Computed values

HISS gives SnCdNa$_{2}$S$_{4}$ in #82 a calculated minimum vertical band gap of 3.507 eV.
r²SCAN predicts that HfZr3Ga2 in Fmm2 has an electrical resistivity at 300 K of 39 μΩ-cm.
r²SCAN gives chalcopyrite BeSiP$_{2}$ an elastic stiffness constant C$_{33}$ of 180.5 GPa, an elastic stiffness constant C$_{44}$ of 93.05 GPa, a Poisson's ratio (Voigt–Reuss–Hill average) of 0.194, a polycrystalline longitudinal sound velocity of 9.055 km/s, a speed of sound (shear waves, polycrystal) of 5.577 km/s and a Debye characteristic temperature from elastic data of 717.1 K.
PBEsol gives W$_{3}$Nb$_{3}$Ge$_{2}$Si in #189 (remark: without LO-TO splitting) a highest phonon wavenumber at q = 0 (without LO–TO splitting) of 482 cm-1.
r²SCAN predicts that MgBaPO$_{4}$F in #15 has a static relative permittivity of 22.
PET-OMAD-S (machine-learned potential) predicts that GaIn$_{2}$PAs$_{2}$ in #44 has a Debye characteristic temperature from elastic data of 265.8 K.
r²SCAN predicts that MgGa2SiN4 in I-42m (+3% biaxial strain in the (001) plane) has a cell parameter a of 4.676 Å, a c lattice constant of 8.175 Å, a density of 4.605 g/cm3, an average nearest-neighbor distance ⟨d$_{NN}$⟩ of 1.854 Å, a shortest bond length from Si to its first coordination sphere of 1.757 Å and a longest Si bond length in the first coordination shell of 1.757 Å.
HSE06 gives LiHSe in #40 a calculated electronic band gap of 3.8 eV.
PET-OMat-S (machine-learned potential) gives CsNaOsO4 in I-4 a volume per atom of 25 A^3/atom.
r²SCAN predicts that MgSiN$_{2}$ in #156 (on the lattice of MgGeN2) has an average nearest-neighbor distance ⟨d$_{NN}$⟩ of 1.820 Å and a d$_{avg}$ (Si site to first-shell neighbours) of 1.653 Å.
HSE06 gives B2 CuPd in #221 (-1% biaxial strain in the (111) plane) a density of states within about 0.2 eV of the Fermi energy of 0.218 states/eV per atom, an average Fermi velocity of 8.975 10⁵ m/s, a strain energy of 2.773 meV atom⁻¹ and a mean in-plane stress σ$_{∥}$ (positive = tensile) of -3.307 GPa.
MACE-MPA-0 (machine-learned potential) gives PbZrTeSe$_{6}$ in #8 a Debye characteristic temperature from elastic data of 122.0 K.
r²SCAN gives Ag$_{3}$LiI$_{4}$ in #121 (+2% biaxial strain in the (001) plane) a cell parameter a of 6.666 Å, a c lattice constant of 12.63 Å, a density of 4.961 g/cm3, an average nearest-neighbor distance ⟨d$_{NN}$⟩ of 2.809 Å, a shortest bond length from I to its first coordination sphere of 2.782 Å and a longest I bond length in the first coordination shell of 2.858 Å.
HSE06 predicts that ordered K$_{2}$NaAs$_{0.5}$Sb$_{0.5}$ in #187 has a calculated minimum vertical band gap of 0.749 eV.
rVV10 gives TaSeS in #10 a volume per atom of 22 A^3/atom.
BEEF-vdW gives ordered In$_{0.75}$Al$_{0.25}$Sb$_{0.5}$As$_{0.5}$ in #160 (-2.4% biaxial strain in the (0001) plane) a density of states within about 0.2 eV of the Fermi energy of 0.051 states/eV per atom, a strain energy of 10.56 meV atom⁻¹ and a mean in-plane stress σ$_{∥}$ (positive = tensile) of -2.280 GPa.